Calculated properties

Within PBE+D3(BJ), ordered Hf<sub>0.5</sub>Zr<sub>0.5</sub>Cl<sub>4</sub> (space group P2, No. 3) is found to have a mass density of 3.352 g/cc, a mean nearest-neighbour (NN) spacing of 2.386 angstrom, an a of 6.192 angstrom, a b of 7.395 angstrom, a cell parameter along the c axis of 6.315 angstrom and a conventional unit-cell parameter β of 108.6 °.
Within DFT (PBEsol), the (010) facet of ordered Mg<sub>0.25</sub>Zn<sub>0.75</sub>O (space group Amm2, No. 38) (3.9 Å film) is found to have a mean nearest-neighbour (NN) spacing of 1.905 angstrom, a slab thickness d between the centres of the outermost atoms of 2.716 angstrom and a shortest interatomic distance of 1.861 angstrom.
ordered In<sub>0.8</sub>Ga<sub>0.2</sub>Te (space group R-3m, No. 166) was studied in DFT (PBE), where its a equals 4.389 angstrom and its cell parameter along the c axis equals 54.02 angstrom.
Within HSE06@PBE, a 2D sheet of BiSbSeTe<sub>2</sub> (space group Pm, No. 6) (2 layers) (remark: doubtful) is found to have an electron affinity of 4.29 eV.
Within DFT (PBEsol), a (11-20) film of Si3C (about 8 Å thick, with Ge for the outermost Si) is found to have a near-Fermi-level density of states (DOS, window half-width ≈ 0.2 eV) of 0.270 states/eV per atom.
Within PBE0@PBE, the (001) facet of alpha-cristobalite SiO<sub>2</sub> (5.3 Å film) is found to have a calculated bandgap energy of 6.12 eV. Experiment gives bulk SiO2 (phase not stated) a band gap of 9.0 eV (indirect).
The (100) facet of BiGaNi<sub>2</sub> (space group Pmn2<sub>1</sub>, No. 31) (8.1 Å film) was studied in DFT (PBE), where its near-Fermi-level density of states (DOS, window half-width ≈ 0.2 eV) equals 0.680 states/eV per atom.
WSeS (space group Cm, No. 8) was studied in PET-OMat-S+D3(BJ) (machine-learned potential), where its cell volume per atom equals 18.8 A^3/atom.
Sn2Pb5GeTe2Se6 (space group Cm) was studied in r²SCAN+rVV10, where its directional harmonic mean hole mass ⟨1/m<sub>h</sub>*⟩⁻¹ equals 0.414 m_e.
Within PET-MAD-S 1.6 (machine-learned potential), ordered Sc<sub>0.75</sub>Al<sub>0.25</sub>N (space group C2/m, No. 12) is found to have a cell volume per atom of 10.6 A^3/atom.
Within r²SCAN+rVV10, selenium at the chlorine position in CaCl<sub>2</sub> (space group R-3m, No. 166) (1 in 32) is found to have a M<sub>tot</sub> per cell of 1 Bohr magnetons and a maximum atom-resolved spin moment of 0.629 Bohr magnetons.
The (110) surface of zinc-blende InP (space group F-43m) (10.5 Å film) was studied in PBE+D3(BJ), where its calculated bandgap energy equals 1.05 eV. When bulk InP (sphalerite, F-43m) is measured, the band gap is 1.35 eV (at Γ).
Within PBE+D3(BJ), a 2D sheet of LaNdTe<sub>6</sub> (space group Amm2, No. 38) (2 layers) (remark: doubtful) is found to have a near-Fermi-level density of states (DOS, window half-width ≈ 0.2 eV) of 0.430 states/eV per atom and a spin polarisation of the electronic states near the Fermi level of 39.48 %.
SnC<sub>3</sub>Si<sub>12</sub> (space group I-4m2, No. 119) was studied in DFT (LDA), where its formation energy per atom equals 0.34 eV per atom.
Within PBE+D3(BJ), a neutral missing selenium atom (site 1 of 4) in ordered In<sub>0.75</sub>Ga<sub>0.25</sub>Se (space group P3m1, No. 156) (32-atom cell) is found to have an average nearest-neighbor outward relaxation at the defect site of -0.266 angstrom and a largest host-atom relaxation distance of 0.273 angstrom.
Neutral copper at an interstitial site in InAlZnSe<sub>4</sub> (space group I-4, No. 82) (35-atom cell, from the pure elements) was studied in DFT (r2SCAN) (remark: doubtful), where its defect formation energy equals 1.27 eV.
Neutral oxygen at an interstitial site in SnKAs (space group P6<sub>3</sub>mc, No. 186) (24-atom cell, from the pure elements) was studied in DFT (r2SCAN), where its defect formation energy equals -2.69 eV.
Within DFT (PBE), the (100) facet of In<sub>2</sub>O<sub>3</sub> (space group C2/m, No. 12) (5.8 Å film) is found to have an E<sub>vac</sub> − E<sub>VBM</sub> of 6.26 eV. As measured, In2O3 (Ia-3) has an ionisation energy of 8.15 eV.
Oxygen at the sulfur position in ScLiS<sub>2</sub> (space group R-3m, No. 166) (1 in 26) was studied in DFT (PBEsol), where its a equals 3.630 angstrom, its cell parameter along the c axis equals 18.04 angstrom, its average bond length at the dopant site (6 nearest neighbors) equals 2.583 angstrom and its lattice volume change on a per-atom basis equals -0.689 %.
Al substituting for Ga in YTi2Ga4 (space group I4/mmm) (1 in 16) was studied in DFT (r2SCAN), where its energy of substitution equals 0.20 eV.
Nb<sub>2</sub>ScYO<sub>8</sub> (space group P2, No. 3) was studied in SevenNet-0 (machine-learned potential) (remark: doubtful: the cell is unstable against strain in DFT), where its G<sub>VRH</sub> equals 40.34 GPa, its VRH-averaged elastic modulus E equals 109.5 GPa, its Poisson's ratio (Voigt–Reuss–Hill average) equals 0.358, its longitudinal wave velocity of the polycrystalline aggregate equals 6.104 km/s, its polycrystalline shear wave velocity equals 2.873 km/s and its θ<sub>D</sub> from elastic constants equals 412.9 K.
Within DFT (PBE), the (010) surface of HfZrNiP (space group P21/m) (5.4 Å film) is found to have a surface energy per unit area of 2.06 J/m^2.
Within hybrid DFT (HSE06), the (11-20) facet of ordered CdS<sub>0.6</sub>Se<sub>0.2</sub>Te<sub>0.2</sub> (space group R3m, No. 160) (8.5 Å film) is found to have an electron affinity of 3.88 eV.
A 2D sheet of ordered SnS<sub>1.75</sub>Se<sub>0.25</sub> (space group Cm, No. 8) (2 layers) was studied in HSE06@PBE, where its calculated minimum direct band gap equals 1.869 eV.
Within PBE+D3, mercury at the gallium position in ordered In<sub>0.75</sub>Ga<sub>0.25</sub>Se<sub>0.75</sub>S<sub>0.25</sub> (space group P3m1, No. 156) (under -1.6% of biaxial strain in the (0001) plane (on the ordered crystal's own axes), 1 in 4) (remark: doubtful) is found to have a M<sub>tot</sub> per cell of 0.002 Bohr magnetons and a maximum atom-resolved spin moment of 0.000 Bohr magnetons.
Within Stillinger-Weber (force field), ZnHgSSe (space group P3m1) is found to have a cell volume per atom of 24.0 A^3/atom.
The (11-20) surface of PbCdTe2 (space group R-3m) (9.0 Å film) was studied in BLYP, where its electron affinity equals 3.85 eV.
InCu3O2 (space group R-3m) was studied in DFT (PBEsol), where its a equals 5.743 angstrom and its cell parameter along the c axis equals 9.727 angstrom.
The (11-20) facet of CuPt-type In<sub>0.5</sub>Ga<sub>0.5</sub>P (6.1 Å film) was studied in DFT (PBE), where its electron affinity equals 4.68 eV.
NbAl12 (space group Im-3) was studied in PET-OMAD-S (machine-learned potential), where its G<sub>VRH</sub> equals 34.68 GPa, its VRH-averaged elastic modulus E equals 92.36 GPa, its elastic constant C<sub>11</sub> equals 146.1 GPa, its elastic constant C<sub>12</sub> equals 64.21 GPa, its elastic constant C<sub>44</sub> equals 31.02 GPa and its Poisson's ratio (Voigt–Reuss–Hill average) equals 0.332.
The (100) facet of CuBiSeO (space group P4/nmm, No. 129) (7.7 Å film) was studied in DFT (LDA), where its mean nearest-neighbour (NN) spacing equals 2.248 angstrom, its slab thickness d between the centres of the outermost atoms equals 5.904 angstrom and its shortest interatomic distance equals 2.094 angstrom.
A neutral N vacancy (next to 3 Ti and 3 V) in ZrTiVN3 (space group P3m1) (24-atom cell) was studied in DFT (LDA), where its near-Fermi-level density of states (DOS, window half-width ≈ 0.4 eV) equals 0.505 states/eV per atom, its M<sub>tot</sub> per cell equals 0.024 Bohr magnetons and its maximum atom-resolved spin moment equals 0.087 Bohr magnetons.